DFT results

r2SCAN+rVV10 predicts that KPd3Te3 (P31m) has a formation enthalpy of -0.5 eV/atom. r²SCAN gives tetragonal ThNI (P4/nmm) a net magnetization of 0.0 μB per atom. r²SCAN predicts that Os2NbIn (Fm-3m) has a shear modulus of 123 GPa and a modulus of elasticity of 318 GPa. rev-vdW-DF2 predicts that trigonal BSF (P-3m1) has a calculated band gap Eg of 3.7 eV. HSE predicts that tetragonal KNaAl2Te4 (I-4) has a volume of 36 A^3/atom. r2SCAN+U gives Rb2NiVF6 (Fm-3m) a maximum local magnetic moment of 2.31 μB, a μ0M of 0.41 T and a magnetic energy difference ΔE = E_other − EFM (lowest-energy other order) of 6 meV per magnetic atom. r²SCAN gives monoclinic La3FeGe5 (C2/m) a formation enthalpy of -0.6 eV/atom. PBEsol+DMFT at 600 K, paramagnetic predicts that Mn5O8 (C2/m) has a maximum DMFT instantaneous local moment √⟨m_z²⟩ of 4.83 μB, a largest dynamically screened local magnetic moment along a single axis in the paramagnetic phase (DMFT) of 4.8 μB and a PM-phase electronic gap within DMFT of 2.6 eV. GGA-PBE gives tetragonal Pt8Pb (I4/mmm) a bulk modulus B0 of 211 GPa. GGA-PBE predicts that BaNiMn2O6 (C2/m) has a net magnetization of 0.4 μB per atom. PBE0 predicts that cubic La6MgZr6F44 (F-43m) has a net magnetization of 0.0 μB per atom. r²SCAN predicts that trigonal SrCoTeO6 (P312) has a volume of 13 A^3/atom. GGA-PBEsol predicts that tetragonal RhHgPb (P4/mbm) has a PBEsol (∂P/∂T)_V at 300 K of 3.78 MPa/K. GGA-PBEsol gives Ag2AuIn5Bi (I-4m2) a direction-averaged CLTE (PBEsol, full QHA, T = 300 K) of 20.9 10⁻⁶/K and an absolute ratio of negative- to positive-Grüneisen mode contributions to thermal expansion at 300 K (PBEsol) of 0.0 %. HSEsol gives tetragonal AgGaSi2P4 (I-42m) a volume of 19 A^3/atom. the RPA on formation and cohesion (on PBEsol's orbitals) gives orthorhombic LiMgN (Pnma) a RPA-calculated E_form of -0.75 eV/atom and a cohesive energy E_coh from ACFDT-RPA of 3.30 eV/atom.